{"formula": "Rb₂Y₆ThHf₃O₁₈", "sg": "#11", "xc": "r²SCAN+rVV10", "volume [Å³ per atom]": 14.4}
{"formula": "Cd₁₁Zn₄InPTe₁₅", "sg": "#8", "xc": "HSEsol", "volume [Å³ per atom]": 31.8}
{"formula": "Ta2Au2C", "sg": "P-3m1", "xc": "DFT-r2SCAN", "volume [Å³ per atom]": 15.5}
{"formula": "BaIrSi", "sg": "#129", "xc": "DFT-r2SCAN", "volume [Å³ per atom]": 28.3}
{"formula": "BaHf₂N₃", "sg": "#63", "xc": "DFT-r2SCAN", "volume [Å³ per atom]": 16.4}
{"formula": "MgAl₆SiAs₈", "sg": "#111", "xc": "DFT-r2SCAN", "volume [Å³ per atom]": 23.0}
{"formula": "NaBiS₂", "sg": "#15", "xc": "r²SCAN+rVV10", "volume [Å³ per atom]": 23.5}
{"formula": "KNi₂AlGe", "sg": "#129", "xc": "r²SCAN+rVV10", "volume [Å³ per atom]": 20.0}